formula	space group	case	method	remark	result
isolated slab of 6 cation layers cleaved from bulk rutile TiO$_2$ (P42/mnm) along the (110) plane	-	2x1 cell, bare film, Ce-doped at 1 Ti sites, cell area 38 Å², dopants in the 2nd cation layer	one-shot HSE06 on r2SCAN+rVV10 orbitals and geometries	not checked against measurements; the k-mesh can miss a band edge	vacuum level on the side nearer the dopants minus the valence band edge energy 8.68 eV; IP (far surface) 8.30 eV
t-phase HfO$_2$ (P42/nmc) with 6.25% Tb (cation-site basis) and 1.56% compensating O vacancies (O-site basis)	-	cell and ions relaxed to zero stress, single Hf$_{30}$Tb$_2$O$_{63}$ SQS cell	r2SCAN	not checked against measurements; the tetragonal cell is distorted, and is tetragonal only on average; the atoms moved further after the cell was relaxed, which leaves some stress	min(a$_{pc}$, b$_{pc}$, c$_{pc}$) 5.087 Å; second-longest pseudocubic lattice parameter 5.095 Å; longest pseudocubic lattice constant 5.188 Å
hexagonal La2O3	P-3m1	interstitial O, net spin 0 μB at charge +2 and 1 μB at charge +1, in a metastable form at charge +1	HISS	one charge is never the lowest (negative U); one vibration describes it poorly; the host also self-traps holes; from an extrapolated curve; such barriers missed their lab check, and real ones can be far lower	Marcus activation energy for hole capture by the defect in charge state +1 0.31 eV
solid Al2(C6H15OSi)4H2 (C6H15OSi has SMILES CC(C)(C)[Si](C)(C)[O-])	-	molecular crystal, space group Pbcn, 4 formula units per primitive cell	rev-vdW-DF2	-	mean Al-O bond length 1.802 Å; closest approach of carbon atoms in different molecules 3.41 Å; shortest intermolecular C···H distance 2.91 Å; closest approach of hydrogen atoms in different molecules 2.34 Å
RhAl	Pm-3m	I migration by the interstitial mechanism	RPBE on rescaled r2SCAN geometries	not checked against measurements; the small cell strains the interstitial, raising its energy; the small cell strains the saddle, raising its energy	migration barrier for 3D diffusion without ZPE correction 0.66 eV; migration energy E$_m$ for three-dimensional diffusion including r2SCAN ZPE 0.65 eV
ordered Hf$_{0.5}$Zr$_{0.5}$O$_2$	Pc, monoclinic	N$_\text{O}$, 2Hf+1Zr-coordinated O site (mean 2.11 Å), net spin polarization 1 μB in the 0 charge state and 0 μB in the -1 charge state, -1 state taken in its metastable configuration	HISS	one charge is never the lowest (negative U); the host also self-traps holes; such barriers missed their lab check, and real ones can be far lower	classical thermal barrier for hole capture from the 1D configuration-coordinate model, starting charge state -1 0.53 eV; Marcus activation energy for hole capture by the defect in charge state -1 0.50 eV
ordered In$_{0.5}$Al$_{0.5}$P	P-4m2, tetragonal	Cr$_\text{In}$	r2SCAN with HSE06 band edges	a charge may not be stable; this method missed its lab check	lowest thermodynamically stable charge state -2 e
bare amorphous HfO2	-	recoil ejection of O from the surface, kick along the outward normal to the O atom, which has 4 O-Hf bonds to the surface and lies 2.20 Å below the highest atom, 1.19 nm² cell at 0 K, one trajectory after a recoil of 11.48 eV	r2SCAN molecular dynamics	a learned potential made the glass	atomic-sphere-projected spin magnetic moment of the oxygen at 48.05 fs into the trajectory 1.19 Bohr magnetons; atomic-sphere-projected spin magnetic moment of the oxygen at 61.43 fs into the trajectory 1.32 Bohr magnetons; atomic-sphere-projected spin magnetic moment of the oxygen at 73.87 fs into the trajectory 1.39 Bohr magnetons
CdTe (F-43m) with I replacing 3.12% of the Te atoms (4.5×10²⁰ cm⁻³)	-	periodic dopant array, charge state q = 0, cell fixed to the undoped r2SCAN+rVV10 lattice, no SOC	TASK on r2SCAN geometries	the same calculation in HSE06 missed its lab check; the sampled k-points may miss some valleys	blue shift of the absorption edge of the undoped host at the same electron concentration in jellium 0.965 eV; m*$_{opt}$ (undoped host + jellium, same electron concentration) 0.394 m_e; Drude plasma frequency of the pristine host with the same electron concentration and a uniform compensating background 1.26 eV
rutile MgF2	P42/mnm	Sr on Mg's site	HSE06	this charge state isn't settled	minimum Sr–F interatomic distance in charge state 0 2.25 Å; Sr dopant offset from the lattice site at q = 0 0.02 Å
gas-phase dissociation WCl5(NEt2)⁺ → WCl4(NEt2)⁺ + Cl	-	-	ωB97M-V//ωB97X-D3(BJ)	not checked against measurements; the ion is at best metastable	dissociation energy at 0 K 1.15 eV
α-cristobalite SiO$_2$(101) surface with 4.9 single silanol groups per nm²	-	C atom (in C2H6GaO3; bonded to 3 H and Ga) of the adsorbed product of the step O-GaMe2* + O3 → O-GaMe(OOOMe)* (earlier: GaMe3 binds at O-H and loses Me as CH4), θ = 0.61 nm⁻²	r2SCAN on r2SCAN+rVV10 geometries	the product may have lower forms	atoms-in-molecules (AIM) charge on C in the ground state -0.47 e; Bader charge on C in the core-hole state, including the charge of the hole -1.23 e; Bader electrons gained by the adsorbate upon core-hole creation (overestimates the charge transfer) 0.14
otherwise hydrogen-terminated Si(110) surface	-	band of the Si-H stretch of SiH bonded to three Si (one mode per cell) at the reacting site after the step Cl* + H* → HCl(g) (at two top atoms that face each other across a trough (Ge-Cl and Ge-H)), A$_{cell}$ = 1.3 nm²	PBEsol	the product may have lower forms	d$_{avg}$ of the bonds involved in the stretching mode 1.508 Å
the gas-phase dissociative electron attachment e⁻ + TeCl(OtBu) → Te(OtBu)⁻ + Cl	-	-	r2SCAN-D4//ωB97X-D3(BJ)	not checked against measurements	0 K thermochemical limit for the reaction 1.01 eV
product adduct in the gas-phase ligand-exchange reaction of RuCl4 with Zn(C2H5)2 to give Ru(C2H5)Cl3 and Zn(C2H5)Cl	-	2S+1 = 1	ωB97X-D3(BJ)	-	Ru–Cl distance (bond broken in the reaction) 2.47 Å; MBO(Ru–Cl) for the bond broken during the reaction 0.56; Zn–C distance (bond broken in the reaction) 4.56 Å; MBO(Zn–C) for the bond broken during the reaction 0.00; r_Ru–C (bond formed during the reaction) 2.00 Å; MBO(Ru–C) for the bond formed during the reaction 1.01
GaH$_2$(C$_2$H$_5$) + SiH$_4$ → GaH$_3$ + SiH$_3$CH$_2$CH$_3$ (gas-phase ligand exchange)	-	-	transition-state theory with Eckart tunneling on PBE0-D3(BJ)//ωB97X-D3(BJ)	not checked against measurements	log10 of the high-pressure-limit rate constant (cm³ molecule⁻¹ s⁻¹) at 100 °C -27.9; log10 of the high-pressure-limit rate constant (cm³ molecule⁻¹ s⁻¹) at 200 °C -24.9; log10 of the high-pressure-limit rate constant (cm³ molecule⁻¹ s⁻¹) at 300 °C -22.9; log10 of the high-pressure-limit rate constant (cm³ molecule⁻¹ s⁻¹) at 400 °C -21.4
amorphous Ga-Zn mixed oxide with a molar Ga-to-Zn ratio of 5:1	-	O atom (bonded to 3 Ga; 3.64 Å from the defect) at an O vacancy holding two H (charge +2; as one H on metal and a hydroxyl; the missing O was bonded to 2 Ga and 1 Zn; nearest metals Ga at 1.8 Å, Ga at 2.1 Å, Zn at 2.5 Å, Ga at 2.9 Å and Ga at 3.1 Å)	r2SCAN	not checked against measurements; a learned potential made the glass; without the cell's charged background, about 0.2 eV higher per unit of positive charge; with the core hole its sign may differ	initial-state O 1s binding energy relative to the average for oxygen in the defect-free film 0.19 eV; initial-state O 1s core-level binding energy shift relative to the same atom in the defect-free structure 0.04 eV
amorphous indium gallium zinc oxide with an atomic ratio of In:Ga:Zn = 1:1:4	-	Zn atom (bonded to 4 O; 3.69 Å from the defect) at interstitial H (charge -1; as a hydroxyl; nearest metals Zn at 2.3 Å, Zn at 2.5 Å, Zn at 2.5 Å, Zn at 2.6 Å and Zn at 2.9 Å)	r2SCAN	such values missed their lab check; a learned potential made the glass; metals trap two of the electrons, and in HSE06 such forms are almost never as stable as charge +1; includes a lasting rearrangement of the glass	⁶⁷Zn NQCC (C_Q) 7.9 MHz; quadrupolar asymmetry parameter η$_Q$ 0.71
initially bare tetragonal SrTiO3(001), TiO2-ended, after adsorbing 14.9 HF per nm²	-	reaction HF(g) → HF(surface, split or whole), 1.21 nm² cell	r2SCAN+rVV10	not checked against measurements; a rebuilt layer, which a real surface needn't reach	mean reaction energy between zero coverage and this coverage -1.45 eV; average reaction energy from 9.9 per nm² to this coverage -0.97 eV
m-ZrO$_2$(-111) surface without adsorbates	-	gain peak (mostly the C-H stretch of CH3 bonded to N; the lower in wavenumber of 2 such) in the infrared difference spectrum (after less before, reacting groups only, field normal to the surface, 20 cm-1 line width) of the step SiMe3(NMe2) → SiMe3* + NMe2*, A$_{cell}$ = 1.3 nm²	r2SCAN+rVV10	not checked against measurements; the product may have lower forms	gain in integrated IR intensity per cell, taken as that of one line of matching height 11 km/mol
gas-phase oxidative addition MoCp(CO)(NO) + HBr → MoHCpBr(CO)(NO)	-	-	ωB97X-D3(BJ)	the path may end in a higher isomer of the product	Hirshfeld (stockholder) charge of molybdenum in the product 0.41 e
one Na atom on free-standing pristine graphene, at 4% biaxial tension	-	where it lands, in a periodic sheet of 72 atoms	r2SCAN+rVV10	-	work function of the atom-bearing side 2.97 eV
bare RuO2(110)	-	ordered monolayer of the carboxylic acid C19H38O2 (R-COOH → RCOO* + H*, R = octadecyl, H* on a surface anion), 3.4 molecules per nm², 2 per cell	rev-vdW-DF2	this kind of calculation missed its lab check; r2SCAN+rVV10's magnetism here may be an artefact; such changes were mostly too negative; without spin, though the layer may be magnetic	ΔΦ -0.87 eV
reaction Al(CH3)2(Cp)* → Al(CH3)2* + (Cp)* on Al/Cu-terminated θ-CuAl2(101)	-	-	optB88-vdW//rev-vdW-DF2	this method puts whole depositions too far uphill	ΔE of reaction with adsorbates at infinite separation -0.02 eV